{"compound": "low-density a-InGaZnO4 containing one V_O, ρ = 5.53 g cm⁻³", "system": "sample-averaged value", "method": "DFT (r2SCAN)", "remark": "a learned potential made the glass; not checked against measurements", "long-range migration barrier from the lowest-energy site, charge state +2 [eV]": 1.39}